Compound & Method & Shortest adsorbate-to-substrate C–Rh bond distance [angstrom] & Shortest adsorbate-to-substrate O–Rh bond distance [angstrom] & d(C–H) in the adsorbate [angstrom] & r(C–C) within the adsorbate [angstrom] & r$_{max}$(C–O), adsorbate-internal bonds [angstrom] \\
\hline
CHC(O)O on Rh(100) & rev-vdW-DF2 & 2.04 & 2.08 & 1.10 & 1.48 & 1.40 \\